{"compound": "wurtzite ZnO", "space_group": "P63mc", "system": "silver-nitrogen pair (Ag(Zn)–N(O)), charge +1, spin 1/2, about Cs symmetry, nucleus: Zn with 4 O at 1.92 to 2.10 Å, 2.83 Å from the atom with the most spin, mean of 2 alike", "method": "HSE06", "remark": "this charge is never the stable one; the ground state is unsure; the isotropic part lacks core polarization", "⁶⁷Zn isotropic hyperfine interaction A_iso [MHz]": 9.73, "⁶⁷Zn dipolar hyperfine coupling T (A∥ = a_iso + 2T) [MHz]": 2.04}